## clean (100) surface of MgO, surface Mg atom (bonded to 5 O, and to F of the adsorbate; 0.1 Å above the adsorbate-free surface's top heavy atom) beside reacted NF3 (split into FN (on Mg and O) and 2 × F (on Mg)), areal coverage of 0.71 per square nanometer
r²SCAN+rVV10 results
remark: other products may be lower
minimum bond distance r<sub>min</sub>(Mg–O): 1.96 Å
largest bond length d(Mg–O): 2.46 Å
Mg–F(ads) bond length: 2.06 Å